First-principles data

With LAK on r2SCAN geometries, we obtain for an O atom (bonded to 1 In, 1 Ga and 1 Zn; 2.98 Å from the defect) at an O vacancy (charge +2; the missing O was bonded to 2 In and 1 Ga; nearest metals Ga at 1.9 Å, In at 2.4 Å, In at 2.6 Å, Ga at 3.5 Å and Ga at 3.5 Å) in amorphous InGaZnO4 quenched at 270 K/ps (remark: such values missed their lab check; a learned potential made the glass) a quadrupole coupling C_Q of ¹⁷O of 5.17 MHz.